transition-state theory on HSE06-D3(BJ)//r2SCAN+rVV10 run on amorphous HfO₂ with 6.7×10¹⁴ OH/cm², reaction Mo(cht)(CO)3 → Mo(cht)(CO)2* + CO (Mo(cht)(CO)3 = tricarbonyl(cycloheptatriene)molybdenum), 10 Pa gas pressure, 1.19 nm² cell (remark: r2SCAN+rVV10 missed its lab check on sticking probabilities; one patch of a glass that a learned potential made; the saddle may be that of another motion) finished: log10 of the site-normalised net rate (s⁻¹) at 150 °C, parallel reactions not considered = -6.8, log10 of the site-normalised net rate (s⁻¹) at 250 °C, parallel reactions not considered = -5.0, log10 of the site-normalised net rate (s⁻¹) at 350 °C, parallel reactions not considered = -4.6, log10 of the site-normalised net rate (s⁻¹) at 450 °C, parallel reactions not considered = -4.3